DFT results

| crystal | symmetry | system | theory | remark | result |
|---|---|---|---|---|---|
| Cd₂Hg₂STe₃ | Cm | As-for-Te substitution (site 1 of 3), 16.7% As | PBEsol+D3 | - | calculated energy gap between occupied and unoccupied states 0.000 eV |
| BCNa | P6₃/mmc | (112̄0) facet, 7.0 Å film | HISS | - | electron affinity 1.30 eV |
| Cl₆Cs₂MnTl | Fm3̄m | (110) facet, 11.2 Å film | r2SCAN meta-GGA | - | electronic DOS in a window of about ±0.2 eV centered on the Fermi energy 0.157 states/eV per atom; spin polarisation of the electronic states near the Fermi level 100 %; largest on-site spin moment 4.363 Bohr magnetons |
| Mn2VS4 | C2/m | (110) surface, 9.2 Å film | DFT (PBEsol) | doubtful | net magnetization 0.84 μB per atom |